| Compound | Symmetry | Case | Functional | Remark | ΔE$_B$(O 1s) relative to the same site in the perfect lattice [eV] | O 1s binding energy minus its site-averaged value in the defect-free lattice [eV] |
|---|---|---|---|---|---|---|
| InGaZnO4 | P2/m | N on O's site next to interstitial H, Ga and Zn ordered in rows, charge 0, on the O site with 2 Ga at 1.90 Å and 2 Zn at 1.99 to 2.34 Å, atom: O with 1 Ga at 1.99 Å and 3 In at 2.19 to 2.28 Å, 2.2 Å from the defect | HSE06 ΔSCF on r²SCAN geometries | such values missed their lab check | -0.21 | -0.30 |